Calculated properties

[r²SCAN-D4//ωB97X-D3(BJ)] reaction of WF3I3 with HI to form WF2I4 and HF in the gas phase (remark: the same calculation in ωB97M-V missed its lab check on activation energies): enthalpy of the singlet transition state relative to the separated reactants at 298 K = 72.6 kJ mol⁻¹
[r²SCAN on HSE06 geometries] Si2N2O (space group Cmc2_1, No. 36), complex of a nitrogen antisite on the oxygen site and an oxygen antisite on the nitrogen site, charge -1, spin 1/2, about C1 symmetry, nucleus: O with 2 Si at 1.61 to 1.63 Å, 1.61 Å from the atom with the most spin (remark: this charge is never the stable one; in a test radical the isotropic part was over 25% off the all-electron value): ¹⁷O isotropic hyperfine coupling constant = -40.1 MHz, ¹⁷O anisotropic HFCC A_aniso (A∥ = A_iso + 2A_aniso) = -15.2 MHz
[r²SCAN+rVV10 on rev-vdW-DF2 geometries] bare Ir(111), ordered monolayer of the phosphonic acid C7H9O3P (R-PO(OH)2 → RPO3H* + ½ H2, R = benzyl), 5.24 molecules per nm², 2 per cell (remark: not checked against measurements; a thicker slab probably binds a little more strongly): SAM formation energy per molecule vs the unfunctionalized surface and gas-phase precursor (negative if exothermic) = -1.62 eV
[rev-vdW-DF2] MoO2Cl2 on clean Au(111), molecularly adsorbed at 0.86 per nm² (remark: the same calculation in r2SCAN+rVV10 missed its lab check; the real surface's reconstruction is left out): Ead (negative values indicate attraction to the surface) = -0.45 eV
[r²SCAN+rVV10 on r²SCAN geometries] Si(100)-2×1 fully covered by H-Si-Si-H dimers, one impact of a neutral 25 eV Ne atom, incident at 0° to the surface normal, trajectory 1.92 Å and 0.14 Å from two Si atoms at depths of 1.2 Å and 2.5 Å below the top respectively, 0 K slab, snapshot at peak projectile force (remark: not checked against measurements; one trajectory, not a mean): potential energy U, with U = 0 for the slab at rest and the projectile infinitely far away = 15.92 eV
[r2SCAN meta-GGA] amorphous In-Ga-O with In:Ga = 2:1, In atom (bonded to 5 O; 2.63 Å from the defect) at interstitial H (charge +1; as a hydroxyl; nearest metals Ga at 2.4 Å, In at 2.6 Å, Ga at 2.9 Å, In at 2.9 Å and In at 3.1 Å) (remark: not checked against measurements; a learned potential made the glass; without the cell's charged background, about 0.2 eV higher per unit of positive charge; with the core hole its sign may differ): initial-state In 1s core-level binding energy shift relative to the In average in the defect-free film = 0.38 eV, initial-state chemical shift of the In 1s XPS binding energy from the same atom's defect-free value = 0.34 eV
[LC-ωPBE-D3(BJ)/SMD//B3LYP-D4] Si–N bond cleavage by aqueous OH⁻ in the silicon nitride cluster model Si(OH)3-NHSiH3, 2 additional explicit H₂O, etchant at 1 mol L⁻¹, associative reaction path (remark: this method missed its lab check; ωB97M-V's Si-N barriers are far below those from measured etch rates): ΔG‡(25 °C, largest rise from reactants or any earlier minimum) = 53.1 kJ mol⁻¹, lg(k/s⁻¹) per bond from Eyring theory at 25 °C and c(etchant) = 1 mol/L = 3.5
[r2SCAN meta-GGA] SiC (space group P6_3mc, No. 186), Nb_Si at the Si core of the vacancy-type Frank partial dislocation, 4H, 1/4[0001] Burgers vector, ⟨11-20⟩ line, (0001) fault, lowest core configuration found, one defect per 12.3 Å of dislocation line (remark: this method missed its lab check in Si): binding energy to the dislocation in charge state +1 (positive = attractive) = 1.32 eV, binding energy to the dislocation in charge state 0 (positive = attractive) = 1.82 eV, binding energy to the dislocation in charge state -1 (positive = attractive) = 2.53 eV
[PBEsol ΔSCF on r²SCAN+rVV10 geometries] hydroxyl-covered monoclinic HfO2(001) with a bridging OH density of 7.6 × 10¹⁴ cm⁻², C atom (bonded to H and 2 C) of intact adsorbed hexafluoroacetylacetone (enol), at a coverage of 0.95/nm² (remark: its lab check passed, but had no case like this; at best metastable, as a reacted form is lower): C 1s binding energy (referenced to the vacuum level of the adsorbate-free surface, calibrated to one measured line) = 289.57 eV
[PBE0-D3(BJ)/SMD//B3LYP-D4 with no outer waters] the aqueous conversion of [Ce(H2PO2)(H2O)7]²⁺ (dodecahedral, doublet, ligand bound by 1 O) to [Ce(H2PO2)(H2O)8]²⁺ (capped square antiprismatic, doublet, ligand bound by 1 O), balanced by liquid water; ligand, in any protonation state: hypophosphite (remark: not checked against measurements): standard Gibbs energy difference (products − reactants) at 25 °C = 4.4 kJ mol⁻¹
[PBEsol ΔSCF on r²SCAN+rVV10 geometries] (0001) face of beta-Si3N4 bearing 6.0 OH and 6.0 NH species per square nanometre, N atom (in C16H40N4Ta, which has no bond to the surface; bonded to H, 2 C and Ta; donating an H bond to O) of reacted Ta(NtBu)(NEt2)3 (turned into C16H40N4Ta (with H from the slab, with no bond to the surface)), at a coverage of 0.67/nm² (remark: its lab check passed, but had no case like this; the surface is metastable, as it has a lower form; other products may be lower): N 1s binding energy (referenced to the vacuum level of the adsorbate-free surface, calibrated to one measured line) = 405.31 eV, binding energy offset of the nitrogen 1s photoemission peak from the substrate's own peak = 2.39 eV
[transition-state theory with Eckart tunneling on ωB97M-V//ωB97X-D3(BJ)] the gas-phase abstraction SiH2I2 + GeH3 → SiH2I + GeH3I: log10 of the high-pressure-limit rate constant (cm³ molecule⁻¹ s⁻¹) at 100 °C = -17.5, log10 of the high-pressure-limit rate constant (cm³ molecule⁻¹ s⁻¹) at 200 °C = -16.5, log10 of the high-pressure-limit rate constant (cm³ molecule⁻¹ s⁻¹) at 300 °C = -15.9, log10 of the high-pressure-limit rate constant (cm³ molecule⁻¹ s⁻¹) at 400 °C = -15.4
[DFT (PBEsol)] hafnon (HfSiO4), interstitial palladium, most stable configuration on the diffusion path (remark: not checked against measurements): relaxation volume of the defect with charge +2, electron chemical potential at the VBM = 10.9 Å3, Ω_rel for q = +2 with EF at the conduction-band minimum = 18.2 Å3
[HSE06 ΔSCF on r²SCAN geometries] amorphous InGaZnO_x (In/Ga/Zn molar ratio 1/1/2), Zn atom (neighbours O at 1.96, 1.98 and 2.03 Å; H at 1.73 Å; nearest metal Ga at 2.75 Å; 1.73 Å from the defect) at interstitial H (charge -1; as H on metal; nearest metals Zn at 1.7 Å, In at 2.0 Å, In at 2.8 Å, Zn at 3.1 Å and Ga at 3.4 Å) (remark: not checked against measurements; a learned potential made the glass; usually not the lowest form at this charge; without the cell's charged background, about 0.2 eV higher per unit of positive charge): ΔBE(Zn 2p) relative to the Zn mean in the defect-free film = -0.06 eV
[DFT-LDA] KTaO3 (perovskite), film orientation: (111), biaxial strain: -2%, SG: R-3m, axes: pseudocubic, a ≤ b ≤ c (remark: not checked against measurements): lattice parameter a = 3.929 Å, lattice constant b = 3.929 Å, c lattice parameter = 3.929 Å, formula-unit volume = 60.59 Å3, average bond angle at the anions bridging octahedra = 180.0 degrees, max(abs(α − 90°), abs(β − 90°), abs(γ − 90°)) = 1.5 degrees
[G0W0@ωB97X-D3(BJ)//ωB97X-D3(BJ)] gaseous Cu(OH)(dmap), name: (1-dimethylamino-2-propoxo)(hydroxo)copper (remark: not checked against measurements): ionization energy of occupied level 13, counted from the highest, degenerate levels grouped = 12.0 eV, ionization energy of occupied level 14, counted from the highest, degenerate levels grouped = 12.4 eV, ionization energy of occupied level 15, counted from the highest, degenerate levels grouped = 12.5 eV, ionization energy of occupied level 16, counted from the highest, degenerate levels grouped = 12.6 eV, ionization energy of occupied level 17, counted from the highest, degenerate levels grouped = 12.6 eV, ionization energy of occupied level 18, counted from the highest, degenerate levels grouped = 12.9 eV
[binary-encounter-Bethe (BEB) theory on G0W0 levels//ωB97X-D3(BJ)] gaseous SbCl2(OEt), name: dichloro(ethoxo)antimony (remark: not checked against measurements): total electron-impact ionization cross section at 12 eV = 0.377 Å², total electron-impact ionization cross section at 15 eV = 2.61 Å², total electron-impact ionization cross section at 20 eV = 6.97 Å², total electron-impact ionization cross section at 30 eV = 13.0 Å², total electron-impact ionization cross section at 50 eV = 17.7 Å², total electron-impact ionization cross section at 70 eV = 18.6 Å²
[r²SCAN with HSE06 band edges] ordered PbZr0.5Ti0.5O3 (space group R3m, No. 160), cobalt incorporated on the titanium sublattice, growth conditions chosen to minimise the dopant's formation energy, chemical potentials of -1.77 eV (Co) and -8.05 eV (Ti) referenced to the elements (remark: not checked against measurements): defect formation energy at the valence band maximum (q = +2) = 1.11 eV, defect formation energy at the valence band maximum (q = +1) = 0.93 eV, defect formation energy at the valence band maximum (q = 0) = 1.53 eV, defect formation energy at the valence band maximum (q = -1) = 2.41 eV, defect formation energy at the valence band maximum (q = -2) = 4.43 eV, defect formation energy with EF halfway between the VBM and CBM = 0.47 eV
[HSE06 on r²SCAN geometries] amorphous Ga-Zn-O with Ga:Zn = 5:1, Ga atom (bonded to 4 O; 3.05 Å from the defect) at an O vacancy with two H 2.7 and 4.2 Å away (charge +2; as one H on metal and a hydroxyl; the missing O was bonded to 3 Ga; the metals nearest to the vacant site are Ga at 2.0 Å, Ga at 2.1 Å, Ga at 2.4 Å, Ga at 2.8 Å and Ga at 3.4 Å) (remark: such values missed their lab check; a learned potential made the glass; the sign means little, as η is near 1): quadrupole interaction constant C_Q of the ⁷¹Ga nucleus = -23.0 MHz
[RPBE] Si diffusion along the Σ11 symmetric tilt grain boundary of fcc Rh with boundary plane (113) and tilt axis [1-10] (remark: the same calculation in r2SCAN missed its lab check): activation enthalpy of diffusion in the [1-10] direction, including any defect formation enthalpy = 2.40 eV, activation enthalpy of diffusion in the [33-2] direction, including any defect formation enthalpy = 2.51 eV, activation energy in the easiest direction minus the bulk value = -0.21 eV, effective boundary activation energy with segregation, Qgb + E_seg, minus the bulk activation energy (lowest-Q direction) = -0.50 eV
[G0W0@ωB97X-D3(BJ)//ωB97X-D3(BJ)] gaseous Zn(NEtMe), name: (ethylmethylamido)zinc (remark: not checked against measurements): ionization energy of occupied level 7, counted from the highest, degenerate levels grouped = 12.5 eV, ionization energy of occupied level 8, counted from the highest, degenerate levels grouped = 13.3 eV, ionization energy of occupied level 9, counted from the highest, degenerate levels grouped = 14.2 eV, ionization energy of occupied level 10, counted from the highest, degenerate levels grouped = 14.9 eV, ionization energy of occupied level 11, counted from the highest, degenerate levels grouped = 15.2 eV, ionization energy of occupied level 12, counted from the highest, degenerate levels grouped = 15.6 eV
[r²SCAN on HSE06 geometries] rutile GeO2 (space group P4_2/mnm, No. 136), copper incorporated on the germanium sublattice, charge 0, spin 3/2, about Cs symmetry, nucleus: O with 2 Ge at 1.97 to 2.02 Å and 1 Cu at 1.98 Å, 1.98 Å from the atom with the most spin (remark: in a test radical the isotropic part was over 25% off the all-electron value): ¹⁷O isotropic hyperfine coupling constant = -35.4 MHz, ¹⁷O anisotropic HFCC A_aniso (A∥ = A_iso + 2A_aniso) = -18.4 MHz
[HSE06 on r²SCAN+rVV10 geometries] antipolar orthorhombic (Pbca) HfO2 with Al on 12.5% of the cation sites, Si on 6.25% of the cation sites and compensating vacancies on 3.12% of the O sites, stress-free, one quasi-random Hf26Al4Si2O62 cell (remark: not checked against measurements): energy of the highest filled state with respect to the polar Pca2_1 phase's, with the anions as the alignment reference = 0.22 eV, conduction band edge relative to that of the polar Pca21 phase, with levels aligned at the anions = 0.24 eV
[rev-vdW-DF2] N2O adsorbed on Ru(0001) precovered with 2.0 CH2CHCHCH2 per nm², 1.02 nm² cell: nearest-neighbour N_ads–Ru_surf distance = 2.00 Å, nearest-neighbour O_ads–Ru_surf distance = 2.11 Å, N–N bond length in the adsorbate = 1.37 Å, N–O bond distance in the adsorbate = 1.38 Å
[ωB97M-V//r²SCAN+rVV10] hydroxylated α-Al2O3(0001), with 15.3 bridging OH per nm², reaction O-H* + O-Zr(NMe2)3* → (O)2Zr(NMe2)2* + HNMe2 (later ligand exchange; following O-H* + Zr(NMe2)4 → O-Zr(NMe2)3* + HNMe2; the grafted Zr is bonded to one O and two OH of the surface), 1.37 nm² cell (remark: r2SCAN+rVV10 missed its lab check on barriers; the path ends above the lowest product, and the step's own rise may be far lower): maximum uphill energy along the full pathway through desorption, from any state to any later one = 0.87 eV
[HSE06 hybrid DFT] bixbyite Y2O3, complex of scandium incorporated on the yttrium sublattice and an yttrium vacancy, most stable configuration on the diffusion path (remark: a rival form or path lies close; not checked against measurements): relaxation volume of the defect with charge -3, electron chemical potential at the VBM = 6.5 Å3, Ω_rel for q = -3 with EF at the conduction-band minimum = -7.5 Å3
[r²SCAN+rVV10 on rescaled r²SCAN geometries] ScAl (space group Pm-3m), interstitial S, most stable site, S next to 2 Al and 4 Sc, S taken from H2S with release of H2 (remark: not checked against measurements): dissolution energy neglecting zero-point vibrations = -0.41 eV, impurity solution energy after r2SCAN zero-point correction = -0.48 eV
[r²SCAN+rVV10] (01-12) surface of InF3, ligand transfer F* + SOCl2 → Cl* + SOFCl, which hands Cl to a top In atom (originally bonded to 6 F), 1.17 nm² surface cell (remark: this method missed its lab check on barriers; the barrier may be largely the molecule's release from another site): activation energy from the adsorbed state = 0.52 eV, transition-state energy vs. reactants at infinite separation = -0.11 eV, Ea,rev (from the adsorbed products) = 0.52 eV, effective activation energy Ea,eff (largest uphill climb from any state to a later one, desorption included) = 0.52 eV
[r²SCAN+rVV10 on r²SCAN geometries] surface-fluorinated bixbyite In2O3(111), 3.4 bridging F nm⁻², recoil ejection of F from the surface, highest-lying F (2 F-In bonds to the surface) kicked 25° from the outward normal at a random open azimuth, 1.78 nm² in-plane cell, 0 K (remark: not checked against measurements): energy cost of removing a neutral fluorine atom with all atomic positions fixed = 5.24 eV
[LC-ωPBE-D3(BJ)/SMD//B3LYP-D4] aqueous In(OH)2(H2O)-OIn(OH)2(H2O) + F⁻ reaction (In–O cleavage, In2O3 cluster model), microsolvated by 3 extra waters, 1 mol/L etchant, metal binds the entering ligand first (remark: this method missed its lab check; the change with temperature is unreliable; the metal has fewer neighbors than in many solids, so may react far more easily than its film; the metal may hold too few waters; ωB97M-V's barriers on metals are below measured ones; forms with a further bridge, which can be much lower, were left out): lg(k/s⁻¹) per bond from Eyring theory at 80 °C and c(etchant) = 1 mol/L = 7.4
[HSE06+D3(BJ)] interstitial H near the interface of amorphous HfO2 on monolayer WS2, 6.0 Å into the amorphous HfO2 from interface 1, bonded to 1 O at charge +1, bonded to 2 Hf at charge -1 (remark: one site in one model): spin-only total magnetic moment of the supercell, charge state -1 = 0.00 μ_B, d_min of the H atom (bond to Hf, q = -1) = 1.931 Å, IAO partial charge on H (charge state -1) = -0.27 e
[RPBE//rev-vdW-DF2] SiH2Cl adsorbed on Si-terminated MnP-structured RhSi(011) (b < a < c) precovered with 20.2 Rh nm⁻², surface cell area 1.58 nm² (remark: the same calculation in rev-vdW-DF2 missed its lab check on clean surfaces; a bond is so stretched that an adsorbate may be little more than its pieces; an adsorbed state may be short-lived): formation energy (gas-phase references: SiH4, HCl, H2) = -2.83 eV